Calculated properties

Calculations on the phosphorus-fluorine pair (P$_{\mathrm{Si}}$–F$_{\mathrm{C}}$) in 4H-SiC (4H polytype, charge +1, spin 1/2, on the hexagonal site of Si and the quasi-cubic site of C, about C1 symmetry, nucleus: Si with 3 C at 1.86 to 1.88 Å, with the most spin) with HSE (remark: the isotropic part lacks core polarization) yield an isotropic ²⁹Si hyperfine coupling a of -421 MHz and an axial ²⁹Si hyperfine coupling b (A∥ = a + 2b) of -60.0 MHz.
Calculations on the hydrogen-iron pair (H$_{\mathrm{i}}$–Fe$_{\mathrm{i}}$) in Si (charge +1, spin 1, about Cs symmetry, nucleus: Si with 4 Si at 2.36 to 2.37 Å, 3.04 Å from the atom with the most spin) with PBEsol on HSE06 geometries (remark: the isotropic part lacks core polarization) yield an isotropic ²⁹Si hyperfine coupling a of -9.72 MHz and an axial ²⁹Si hyperfine coupling b (A∥ = a + 2b) of -1.51 MHz.
With DD-PBE0 on HSE06 geometries, we obtain for the oxygen-oxygen pair (O$_{\mathrm{i}}$–O$_{\mathrm{i}}$) in alpha-quartz SiO$_{2}$ (charge +1, spin 1/2, about C2 symmetry, nucleus: Si with 4 O at 1.60 to 1.62 Å, 3.59 Å from the atom with the most spin, mean of 2 alike) (remark: the isotropic part lacks core polarization) an isotropic ²⁹Si hyperfine coupling a of 0.28 MHz and an axial ²⁹Si hyperfine coupling b (A∥ = a + 2b) of -0.30 MHz.
With HSE, we obtain for germanium on the silicon site (Ge$_{\mathrm{Si}}$) in beta-Si$_{3}$N$_{4}$ (P6$_{3}$/m, #176) (charge -1, spin 1/2, about Cs symmetry, nucleus: Si with 4 N at 1.70 to 1.75 Å, 3.15 Å from the atom with the most spin) (remark: this charge is never the stable one; the isotropic part lacks core polarization) an isotropic ²⁹Si hyperfine coupling a of -20.7 MHz and an axial ²⁹Si hyperfine coupling b (A∥ = a + 2b) of -1.12 MHz.